Pd3Ge2 in P-6m2 / PBEsol / V/N: 16.1 Å³ per atom